DFT results

Ge4TeSSe6 in P3m1, trigonal by hybrid DFT (HSE06) (remark: doubtful: it includes the strain energy of another functional's geometry) => energy of mixing from Ge2SSe3 and Ge2TeSe3 in the P-3m1 structure -9.660 meV/atom